DFT results

One Kr atom in HfO2 in non-crystalline form (bottleneck of one cell, ring = 6 Hf + 6 O, d(bottleneck center–nearest atom) = 0.78 Å in the unperturbed host, guest–host d_min = 2.44 Å for Kr···O) was studied in r2SCAN+rVV10 (remark: not checked against measurements; a learned potential made the glass; bonds of the glass change; a lower path may be missing), where its barrier to permeation (highest point of the easiest path through the glass, relative to the free gas) equals 6.31 eV, its barrier to diffusion (highest point of the easiest path through the glass, relative to the lowest site) equals 4.09 eV and its zero-point correction to the barrier to permeation equals 0.03 eV.